Computed values

With the learned potential PET-MAD, at its own relaxed structure and not DFT's, we obtain for YHfTaO₆ (space group #9) a MLIP equilibrium volume V0 of 11.87 Å^3/atom, a MLIP formation energy of the MLIP-relaxed structure of -3.617 eV/atom and an energy above hull after MLIP-only relaxation of 42 meV per atom.
With a learned potential, which relaxed it where DFT didn't, we obtain for Na₂MnIrO₆ (space group #146) a MLIP equilibrium volume V0 of 11.72 Å^3/atom, a MLIP formation energy of the MLIP-relaxed structure of -1.414 eV/atom and an energy above hull after MLIP-only relaxation of 28 meV per atom.
With the learned potential PET-MAD, at its own relaxed structure and not DFT's, we obtain for ThHfAs (space group #129) a MLIP equilibrium volume V0 of 23.45 Å^3/atom, a MLIP formation energy of the MLIP-relaxed structure of -0.957 eV/atom and an energy above hull after MLIP-only relaxation of 99 meV per atom.
With a learned potential, which relaxed it where DFT didn't, we obtain for MnFeSiO₅ (space group #15) a MLIP equilibrium volume V0 of 11.03 Å^3/atom, a MLIP formation energy of the MLIP-relaxed structure of -2.315 eV/atom and an energy above hull after MLIP-only relaxation of 69 meV per atom.
With a learned potential, which relaxed it where DFT didn't, we obtain for Hg₂AsBr (space group #51) a MLIP equilibrium volume V0 of 29.85 Å^3/atom, a MLIP formation energy of the MLIP-relaxed structure of -0.235 eV/atom and an energy above hull after MLIP-only relaxation of 27 meV per atom.
With a learned potential, which relaxed it where DFT didn't, we obtain for LaRu₂Zn₃ (space group #191) a MLIP equilibrium volume V0 of 17.37 Å^3/atom, a MLIP formation energy of the MLIP-relaxed structure of -0.148 eV/atom and an energy above hull after MLIP-only relaxation of 98 meV per atom.
Calculations on Rh₄Pd₂Hg₇Pb₅ (space group #8) with the learned potential PET-MAD, at its own relaxed structure and not DFT's yield a MLIP equilibrium volume V0 of 21.69 Å^3/atom, a MLIP formation energy of the MLIP-relaxed structure of -0.110 eV/atom and an energy above hull after MLIP-only relaxation of 35 meV per atom.
With a learned potential, which relaxed it where DFT didn't, we obtain for Ba2Mn2SnAs3 (space group Pm) a MLIP equilibrium volume V0 of 26.52 Å^3/atom, a MLIP formation energy of the MLIP-relaxed structure of -0.799 eV/atom and an energy above hull after MLIP-only relaxation of 56 meV per atom.
Calculations on CrB₂O₅F₂ (space group #8) with a learned potential, which relaxed it where DFT didn't yield a MLIP equilibrium volume V0 of 10.69 Å^3/atom, a MLIP formation energy of the MLIP-relaxed structure of -2.169 eV/atom and an energy above hull after MLIP-only relaxation of 139 meV per atom.
Calculations on NiFe2O2F4 (space group Cm) with a learned potential, which relaxed it where DFT didn't yield a MLIP equilibrium volume V0 of 10.74 Å^3/atom, a MLIP formation energy of the MLIP-relaxed structure of -2.090 eV/atom and an energy above hull after MLIP-only relaxation of 96 meV per atom.
Calculations on SnWO₃ (space group #2) with a learned potential, which relaxed it where DFT didn't yield a MLIP equilibrium volume V0 of 15.74 Å^3/atom, a MLIP formation energy of the MLIP-relaxed structure of -1.638 eV/atom and an energy above hull after MLIP-only relaxation of 206 meV per atom.
With the learned potential PET-OMATPES, at its own relaxed structure and not DFT's, we obtain for SrVNiAs₂ (space group #129) a MLIP equilibrium volume V0 of 19.31 Å^3/atom, a MLIP formation energy of the MLIP-relaxed structure of -0.764 eV/atom and an energy above hull after MLIP-only relaxation of 36 meV per atom.
Calculations on Si₂TeF₆ (space group #34) with the learned potential PET-MAD, at its own relaxed structure and not DFT's yield a MLIP equilibrium volume V0 of 20.08 Å^3/atom, a MLIP formation energy of the MLIP-relaxed structure of -2.777 eV/atom and an energy above hull after MLIP-only relaxation of 53 meV per atom.
Calculations on KMnPd₂P₂ (space group #164) with a learned potential, which relaxed it where DFT didn't yield a MLIP equilibrium volume V0 of 18.85 Å^3/atom, a MLIP formation energy of the MLIP-relaxed structure of -0.474 eV/atom and an energy above hull after MLIP-only relaxation of 81 meV per atom.
With a learned potential, which relaxed it where DFT didn't, we obtain for Co2CrO6 (space group P-31m) a MLIP equilibrium volume V0 of 9.91 Å^3/atom, a MLIP formation energy of the MLIP-relaxed structure of -1.199 eV/atom and an energy above hull after MLIP-only relaxation of 209 meV per atom.
Calculations on AlTiO₅H₃ (space group #8) with a learned potential, which relaxed it where DFT didn't yield a MLIP equilibrium volume V0 of 8.82 Å^3/atom, a MLIP formation energy of the MLIP-relaxed structure of -2.284 eV/atom and an energy above hull after MLIP-only relaxation of 91 meV per atom.
Calculations on Li3ZrBi2 (space group I-42d) with the learned potential PET-MAD, at its own relaxed structure and not DFT's yield a MLIP equilibrium volume V0 of 21.83 Å^3/atom, a MLIP formation energy of the MLIP-relaxed structure of -0.336 eV/atom and an energy above hull after MLIP-only relaxation of 246 meV per atom.
Calculations on Cs₃CuCoO₅ (space group #2) with the learned potential PET-OMATPES, at its own relaxed structure and not DFT's yield a MLIP equilibrium volume V0 of 23.31 Å^3/atom, a MLIP formation energy of the MLIP-relaxed structure of -1.254 eV/atom and an energy above hull after MLIP-only relaxation of 44 meV per atom.
With the learned potential PET-MAD, at its own relaxed structure and not DFT's, we obtain for Hf₂CS₂ (space group #166) a MLIP equilibrium volume V0 of 18.85 Å^3/atom, a MLIP formation energy of the MLIP-relaxed structure of -1.443 eV/atom and an energy above hull after MLIP-only relaxation of 77 meV per atom.
Calculations on ZrTeI₂ (space group #12) with the learned potential PET-MAD, at its own relaxed structure and not DFT's yield a MLIP equilibrium volume V0 of 38.19 Å^3/atom, a MLIP formation energy of the MLIP-relaxed structure of -1.069 eV/atom and an energy above hull after MLIP-only relaxation of 19 meV per atom.
With a learned potential, which relaxed it where DFT didn't, we obtain for BiMg₂AlO₆ (space group #146) a MLIP equilibrium volume V0 of 10.52 Å^3/atom, a MLIP formation energy of the MLIP-relaxed structure of -2.420 eV/atom and an energy above hull after MLIP-only relaxation of 27 meV per atom.
With a learned potential, which relaxed it where DFT didn't, we obtain for Na2Fe5O8 (space group P2/m) a MLIP equilibrium volume V0 of 10.52 Å^3/atom, a MLIP formation energy of the MLIP-relaxed structure of -1.721 eV/atom and an energy above hull after MLIP-only relaxation of 55 meV per atom.
With a learned potential, which relaxed it where DFT didn't, we obtain for BaRhPdZn₃ (space group #187) a MLIP equilibrium volume V0 of 19.08 Å^3/atom, a MLIP formation energy of the MLIP-relaxed structure of -0.446 eV/atom and an energy above hull after MLIP-only relaxation of 38 meV per atom.
Calculations on TiNi₄P₂ (space group #136) with a learned potential, which relaxed it where DFT didn't yield a MLIP equilibrium volume V0 of 11.58 Å^3/atom, a MLIP formation energy of the MLIP-relaxed structure of -0.705 eV/atom and an energy above hull after MLIP-only relaxation of 34 meV per atom.
Calculations on LaMgAlSn (space group #164) with a learned potential, which relaxed it where DFT didn't yield a MLIP equilibrium volume V0 of 27.18 Å^3/atom, a MLIP formation energy of the MLIP-relaxed structure of -0.480 eV/atom and an energy above hull after MLIP-only relaxation of 118 meV per atom.
With the learned potential PET-MAD, at its own relaxed structure and not DFT's, we obtain for ZrRu2Te (space group Fm-3m) a MLIP equilibrium volume V0 of 17.19 Å^3/atom, a MLIP formation energy of the MLIP-relaxed structure of -0.216 eV/atom and an energy above hull after MLIP-only relaxation of 373 meV per atom.
With the learned potential PET-OMATPES, at its own relaxed structure and not DFT's, we obtain for Li₂V₈O₅N₅ (space group #166) a MLIP equilibrium volume V0 of 8.39 Å^3/atom, a MLIP formation energy of the MLIP-relaxed structure of -1.865 eV/atom and an energy above hull after MLIP-only relaxation of 51 meV per atom.
With a learned potential, which relaxed it where DFT didn't, we obtain for ZnO2H2 (space group Pmn21) a MLIP equilibrium volume V0 of 8.33 Å^3/atom, a MLIP formation energy of the MLIP-relaxed structure of -1.355 eV/atom and an energy above hull after MLIP-only relaxation of 39 meV per atom.
With a learned potential, which relaxed it where DFT didn't, we obtain for MnPb₈O (space group #166) a MLIP equilibrium volume V0 of 26.65 Å^3/atom, a MLIP formation energy of the MLIP-relaxed structure of -0.355 eV/atom and an energy above hull after MLIP-only relaxation of 53 meV per atom.
With the learned potential PET-MAD, at its own relaxed structure and not DFT's, we obtain for BiGaTeBr₄ (space group #2) a MLIP equilibrium volume V0 of 38.84 Å^3/atom, a MLIP formation energy of the MLIP-relaxed structure of -0.732 eV/atom and an energy above hull after MLIP-only relaxation of 47 meV per atom.
Calculations on LiCaCrO4 (space group Imma) with a learned potential, which relaxed it where DFT didn't yield a MLIP equilibrium volume V0 of 11.96 Å^3/atom, a MLIP formation energy of the MLIP-relaxed structure of -2.366 eV/atom and an energy above hull after MLIP-only relaxation of 108 meV per atom.
Calculations on WCS (space group #59) with the learned potential PET-MAD, at its own relaxed structure and not DFT's yield a MLIP equilibrium volume V0 of 16.82 Å^3/atom, a MLIP formation energy of the MLIP-relaxed structure of 0.208 eV/atom and an energy above hull after MLIP-only relaxation of 719 meV per atom.